* InScSTe2, sheet, -2% biaxial strain in its plane: LAK strain energy per atom 9.467 meV/atom, mean normal membrane stress (tension positive) -2.411 N/m
* Janus SnSSe: HSE06@PBE calculated lowest direct bandgap 1.553 eV
* LiLaV2O7 [I-4m2]: r2SCAN meta-GGA conduction-band effective mass 0.49 m_0
* 4H-silicon carbide [P6_3mc, #186], -0.8% uniaxial strain along [0001]: HSE06 hybrid DFT calculated lowest direct bandgap 4.552 eV [expt.: unstrained SiC (cubic, F-43m): smallest direct gap 6.0 eV (300 K)]
* HgZnSSe [R3m, #160]: r2SCAN+D3(BJ)-ATM (remark: doubtful: the gap is so narrow that the bands may be inverted) conduction-band effective mass 0.06 m_0
* La2TiRuO6 [P4/mmm, #123], at 6 GPa: SCAN mean density of states in a window of roughly ±0.2 eV centred on EF 0.249 states/eV per atom
* HfSSe [P3m1, #156], -4.5% uniaxial strain along [0001]: MACE-MPA-0+D3(BJ) (machine-learned potential) softest optical mode frequency at q = 0 (negative if unstable) 131.6 cm⁻¹
* MgSnO2 [P4mm, #99]: PBE+D3(BJ) formation energy -1.81 eV/atom